First-principles data

crystal; space group; case; method; remark; result
dimerized Si(100) (2×1) with a monolayer of Cl, one on each dimer atom; -; "F atom (bonded to Si of the surface; 1.4 Å below the adsorbate-free surface's top heavy atom) of reacted XeF2 (split into Xe (with no bond to the surface) and 2 × F (on Si)), coverage 0.85 per nm²"; r2SCAN+rVV10; other products may be lower; adsorbate–substrate bond distance d(F–Si) 1.62 Å
monoclinic HfO2; -; hydrogen–carbon defect pair (H_{i}–C_{O}), charge -1, on the O site with 4 Hf at 2.14 to 2.25 Å; r2SCAN meta-GGA; -; "net atomic charge from Bader analysis for one Hf atom 2.1 Å from the center of the defect 2.54 e; net atomic charge from Bader analysis for one Hf atom 2.2 Å from the center of the defect 2.57 e; net atomic charge from Bader analysis for one Hf atom 2.3 Å from the center of the defect 2.56 e; q_Bader(O) averaged over 2 atoms 2.5 Å from the defect center -1.33 e; net atomic charge from Bader analysis for one O atom 2.6 Å from the center of the defect -1.35 e; net atomic charge from Bader analysis for one O atom 2.7 Å from the center of the defect -1.30 e"
gaseous Se(iPr)2⁺; -; doublet, cation of: diisopropylselenium; ωB97X-D3(BJ); -; "center–ligand internuclear distance R(Se–C) 1.945 Å; C-Se-C bond angle 104 °"
non-crystalline In–Ga–Zn oxide with [In]:[Ga]:[Zn] = 2:1:3; -; "In atom (neighbours O at 2.15, 2.20, 2.20 and 2.30 Å; nearest metal Zn at 2.64 Å; 3.83 Å from the defect) with the most spin in its sphere at an O vacancy (charge +1; the missing O was bonded to 3 In and 1 Zn; nearest metals In at 2.3 Å, In at 2.4 Å, Zn at 2.5 Å, In at 2.8 Å and Ga at 3.0 Å)"; LAK on r2SCAN geometries; "a learned potential made the glass; this form is never the stable one in HSE06"; "s-channel spin population in the atom's projector augmented-wave sphere 0.163 electrons; atomic p spin population (PAW sphere) 0.113 electrons; d spin density integrated over the atom's PAW sphere -0.002 electrons"
unsupported (111) nanosheet comprising 5 cationic layers of orthorhombic Pca21-Hf0.5Zr0.5O2; -; polar axis c, Hf and Zr in alternate planes, 1×2 cell, with 1 × (F⁻ added on the positive face and O replaced by F on the negative face) per 91 Å² cell; r2SCAN+rVV10; not checked against measurements; "avg. bond length (cation layer no. 1 from the +P surface) 2.113 Å; avg. bond length (cation layer no. 2 from the +P surface) 2.135 Å; avg. bond length (cation layer no. 3 from the +P surface) 2.137 Å; avg. bond length (cation layer no. 4 from the +P surface) 2.137 Å; avg. bond length (cation layer no. 5 from the +P surface) 2.115 Å"
non-crystalline In–Ga–Zn oxide with [In]:[Ga]:[Zn] = 1:2:1; -; "O atom (bonded to 2 In and 2 Zn; 3.42 Å from the defect) at an O vacancy holding one H (charge +1; as H on metal; the missing O was bonded to 3 In and 1 Ga; nearest metals In at 1.9 Å, In at 2.5 Å, In at 2.6 Å, Ga at 2.7 Å and Zn at 3.0 Å)"; LAK on r2SCAN geometries; "such values missed their lab check; a learned potential made the glass; includes a lasting rearrangement of the glass"; electric quadrupole coupling constant C_Q of the O-17 nucleus -1.45 MHz
a-InGaZnO4; -; defect-free, quenched sample 4; HSE06 ΔSCF on r2SCAN geometries; "such values missed their lab check; a learned potential made the glass"; "change in the average core-level separation Eb(O 1s) − Eb(In 3d) compared with the In2O3 crystal 0.20 eV; avg. O 1s − Ga 2p BE separation shift (sample minus β-Ga2O3 crystal) -0.23 eV; change in the average core-level separation Eb(O 1s) − Eb(Zn 2p) compared with the ZnO crystal -0.41 eV"
C2H2(ads) on Rh(211); -; -; optB88-vdW//rev-vdW-DF2; the same calculation in rev-vdW-DF2 missed its lab check on binding energies; "ΔG of adsorption at 200 °C and a pressure of 10 Pa, harmonic adsorbate model -1.72 eV; ΔG of adsorption at 300 °C and a pressure of 10 Pa, harmonic adsorbate model -1.47 eV; ΔG of adsorption at 400 °C and a pressure of 10 Pa, harmonic adsorbate model -1.21 eV"
amorphous sp²-bonded BN; -; one N2 molecule, at one cell's lowest site, centred 3.13 Å from the nearest atom of the undisturbed glass, closest contact N to B 2.97 Å, at rest; r2SCAN+rVV10; "the glass is a bond-switching model; for the intact gas, which may also react with the glass"; "sum of the net Bader charges of the molecule's atoms -0.04 e; molecular bond length d 1.113 Å; greatest distance moved by any atom of the glass 0.04 Å; distortion energy of the glass matrix 0.01 eV"
orthorhombic Pca21 HfO2 in which La atoms clustered next to one another take 12.5% of the metal sites and 3.12% of the O atoms are removed to balance the charge; -; stress-free, Hf28La4O62 cell, single domain, axis 1 the long one and 3 along the polarization as counted from fluorite; DFT-LDA; "not checked against measurements; the polar phase is strongly distorted"; "second-order elastic constant C11 335 GPa; second-order elastic constant C22 332 GPa; second-order elastic constant C33 390 GPa; second-order elastic constant C23 145 GPa; second-order elastic constant C13 141 GPa; second-order elastic constant C12 126 GPa"
the aqueous equilibrium [Nb(C6H6O7)(OH)3] ⇌ [Nb(C6H5O7)(OH)3]⁻ + H⁺; -; ligand, in any protonation state: citrate; LC-ωPBE-D3(BJ)/SMD//B3LYP-D4 with no outer waters and a literature proton hydration energy; "the same calculation in ωB97M-V/SMD missed its lab check; the method's mean absolute error on like measurements is 4.1 log units"; ionisation constant pKa at 25 °C 0.0
aqueous Si-Br hydrolysis on post-halogen-etch Si (SiH(SiH3)2-Br cluster) with H3O⁺ as the acid; -; 3 further explicit waters, etchant at 1 mol/L, associative path; B3LYP-D4/C-PCM; "this method missed its lab check; probably too high, as the hydronium must stay beside the bond"; increase in Gibbs energy at 25 °C across the pair of points setting the barrier in ωB97M-V 65.7 kJ/mol
B33 HfPt; Cmcm; r2SCAN structure, axes a < c < b; r2SCAN meta-GGA; the lattice has imaginary phonons at 295 K in one or more functionals; ⟨vF⟩ 5.79 ×10⁵ m/s
an extra Ir atom in amorphous HfO2; -; charge 0, mean over cells; PBEsol on r2SCAN geometries; "not checked against measurements; a learned potential made the glass; a lower path may be missing"; energy barrier to migrate 10 Å from the most stable site 2.78 eV
TiN(111), with a full layer of O in the places of the next N, and H on one O in three; -; "C atom (in C5H9N2, which has no bond to the surface; bonded to H and 2 N) of reacted 1,3-dimethylimidazol-2-ylidene (turned into C5H9N2 (with H from the slab, with no bond to the surface)), coverage 1.08 per nm²"; PBEsol ΔSCF on r2SCAN+rVV10 geometries; "its lab check passed, but had no case like this; an idealized termination; other products may be lower; a charge-transfer final state, so the main line may lie higher"; C 1s BE (vs. EF, one-point calibration to experiment) 286.95 eV
non-crystalline In–Ga–Zn oxide with [In]:[Ga]:[Zn] = 3:1:2; -; "In atom (neighbours O at 2.03, 2.14, 2.15, 2.15 and 2.35 Å; nearest metal Zn at 3.01 Å; 2.36 Å from the defect) at an O vacancy (charge +2; the missing O was bonded to 3 In and 1 Zn; nearest metals In at 2.4 Å, In at 2.4 Å, In at 2.4 Å, Zn at 2.9 Å and In at 3.2 Å)"; HSE06 ΔSCF on r2SCAN geometries; "not checked against measurements; a learned potential made the glass; without the cell's charged background, about 0.2 eV higher per unit of positive charge"; XPS chemical shift ΔEb of the In 3d level relative to its mean in the defect-free film 0.49 eV